r2SCAN+rVV10 predicts that rhombohedral Ga2O3(0001) on top of Ti(0001), which rearranged (remark: this method missed its lab check) has a static permittivity of the film's bulk crystal along the normal of 17.9 and an electronic permittivity of the film's bulk crystal along the normal of 3.95.